DFT results

formula; space group; system; method; remark; ΔE_f [eV per atom]; experiment
tetragonal neptunium copper germanide (NpCu₂Ge₂); I4/mmm, #139; -; LDA; doubtful: it includes the strain energy of another functional's geometry; -0.05; -
ZrSe2Br2; P-1; sheet, 1 layer; LDA; doubtful: it includes the strain energy of another functional's geometry; -1.27; -
LaLu5Nb2O14; C2/m; -; HSE06; -; -3.48; -
orthorhombic Hf₂NbZr₃GeSi₂; Amm2, #38; -; HSE06; -; -0.68; -
tetragonal Mg₅PdCu₄ intermetallic; P4/mmm, #123; -; r²SCAN+SOC; doubtful: it includes the strain energy of another functional's geometry; -0.19; -
orthorhombic trinickel boride; Cmcm, #63; -; HSE06; doubtful: it includes the strain energy of another functional's geometry; -0.13; Ni3B (orthorhombic, Pnma): formation enthalpy = -88.9 kJ/mol (298 K)
hexagonal barium thallium antimonide (BaTlSb); P6₃mc, #186; -; vdW-DF3-opt2; doubtful: it includes the strain energy of another functional's geometry; -0.71; -
tetragonal Nb₅Mo₄Al intermetallic; P4/mmm, #123; -; PET-OMat-S (machine-learned potential); -; -0.12; -
hexagonal hafnium copper telluride (Hf₆CuTe₂); P6̄2m, #189; -; r2SCAN; -; -0.42; -
CoPt4Cu7; P2/m; -; r²SCAN+rVV10; doubtful: it includes the strain energy of another functional's geometry; -0.10; -
tetragonal barium gold antimonide (Ba₂Au₅Sb₃); P4̄m2, #115; -; r2SCAN; -; -0.51; -
monoclinic lanthanum copper oxide (La₄CuO₇); C2/m, #12; -; MS0; doubtful: it includes the strain energy of another functional's geometry; -3.18; -
triclinic rubidium gallium fluoride (RbGaF₃); P1̄, #2; -; WC; doubtful: it includes the strain energy of another functional's geometry; -2.55; -
cubic vanadium copper telluride (V₄CuTe₈); F4̄3m, #216; -; r2SCAN; -; -0.46; -
tetragonal yttrium zirconium phosphide (Y₂ZrP₃); I4/mmm, #139; -; PBEsol; -; -1.59; -
AgSn4; Ccce; -; PBEsol; -; -0.02; -